At the PET-OMat-S (machine-learned potential) level, the (001) face of tetragonal CaCo4Sn6 (space group I-42m) (4.6 Å thin film) shows a surface energy γ of 1.0 J/m².